[r²SCAN] beta-Ga2O3 (C2/m), Zr on Ga's site next to interstitial O, charge -1, on the Ga site with 6 O at 1.94 to 2.07 Å, atom: Ga with 5 O at 1.89 to 1.91 Å, 1.9 Å from the defect: Ga Bader charge q (ground state) = 1.95 e, defect-induced change in the Bader charge on gallium = 0.04 e